Computed values

Calculations on Mo substituting for Si (MoSi) in 3C-silicon carbide (3C polytype, charge 0, spin 1, about Td symmetry, nucleus: Si with 4 C at 1.88 to 1.89 Å, 6.17 Å from the atom with the most spin, mean of 12 alike) with DFT-HSE06 (remark: the isotropic part lacks core polarization) yield a ²⁹Si Fermi contact term of -0.92 MHz and an axial spin-dipolar term b of the ²⁹Si A-tensor (A∥ = a_iso + 2b) of -0.07 MHz.